Simulation summary

formula  symmetry  system  functional  remark  result  observed
(100) B3NP2 surface  Imm2  7.5 Å thick film  DFT (r2SCAN)  -  computed Eg^dir 1.507 eV  -
Ti2NbVO8  P1  -  DFT-PBEsol  -  magnetic moment 0.16 μ_B/atom  -
(100) α-CdSO4 surface  -  13.0 Å thick film  DFT (r2SCAN)  -  electron affinity (EA) 4.30 eV  -
Fe4Cu2PtNi  Amm2  -  PET-OMat-S (machine-learned potential)  -  vt (polycrystal) 2.540 km s⁻¹; Debye temperature ΘD from the average sound velocity 367.3 K  -
(001) B1 RbCl surface  -  16.4 Å thick film  MS2  doubtful: it includes the strain energy of another functional's geometry  γ_surf 0.12 J/m2  -
TiSi  Cmmm  -  DFT-PBE  -  unit-cell edge length a 3.641 Å; lattice constant b 4.228 Å; cell length c 3.801 Å; density ρ 4.310 g/cm³; ⟨dNN⟩ 2.632 Å; minimum distance between any two atoms 2.632 Å  TiSi (Pnma): density = 4.32 g/cm³ (X-ray)
CaBiS2F  -  ultrathin sheet  DFT (LDA)  -  valence band maximum below the vacuum level 5.40 eV  -
ordered Cd0.5Hg0.5S  P3m1  -  HSE06@PBE  -  computed energy gap 1.16 eV  -
TiGeSi  Fdd2  (100) surface, 3.7 Å film  DFT (LDA)  doubtful: it includes the strain energy of another functional's geometry  γ_surf 1.94 J/m2  -
ordered Ge1.5Si1.5N4  P-6  substitutional Ga impurity at the Ge site (GaGe), 1 in every 6 substituted  DFT-PBEsol  -  unit-cell edge length a 7.860 Å; cell length c 2.995 Å; average distance from the impurity site to the 4 nearest atoms 1.882 Å; change in average atomic volume 0.900 %  -
CrMo3FeCoB4  Pm  -  DFT-PBE  -  average bond length from Mo to its 6 closest atoms 2.319 Å; average bond length from Cr to its 6 closest atoms 2.241 Å  -
GaS  R3m  ultrathin sheet, 4-layer-thick film  PBE0@PBE  -  electron affinity (EA) 3.42 eV  -
Hf3ZrSe5Te3  Pm  substitutional Cl impurity at the Se site (ClSe) (site 2 of 5), 1 in every 10 substituted  DFT-PBE  doubtful  total magnetization of the cell 0.000 μB; maximum site-projected spin moment 0.000 μB  -
(11-20) PbSnSeTe surface  R3m  8.9 Å thick film  DFT (LDA)  -  valence band maximum below the vacuum level 4.79 eV  -
AuAg3Cu8Sn4  Cm  -  DFT-PBE  -  electronic density of states near the Fermi level (within about 0.4 eV) 0.297 states/eV per atom  -
TaB  Fm-3m  -  PET-OMat-S (machine-learned potential)  -  ΔEf -0.68 eV per atom  -
Al  -  thin film exposing the (0001) face, ~12 Å thick  revPBE  doubtful  electronic density of states near the Fermi level (within about 0.2 eV) 0.481 states/eV per atom  -
OsSbSe  P21/c  -  DFT-PBEsol  -  ΔEf -0.22 eV per atom  -
NbMoS2Se2  P-6m2  -  r²SCAN+D3(BJ)  doubtful  electronic density of states near the Fermi level (within about 0.4 eV) 0.411 states/eV per atom  -
ZrMoIr2Si2  Pmc21  (010) surface, 14.5 Å film  MACE-MPA-0 (machine-learned potential)  -  γ_surf 2.35 J/m2  -
SrBiSbO6  P312  -  BLYP+D4  -  me* 0.45 m₀  -
(10-10) hcp Ru surface  -  9.3 Å thick film  DFT (LDA)  -  electronic density of states near the Fermi level (within about 0.2 eV) 1.264 states/eV per atom  -
MgHg2N2  P-3m1  neutral N vacancy, 35-atom cell, from the pure elements  DFT (r2SCAN)  -  defect formation enthalpy ΔHf -3.11 eV  -
TiCoSi4  Amm2  -  DFT (r2SCAN)  -  cell volume per atom 12.9 Å³ per atom  -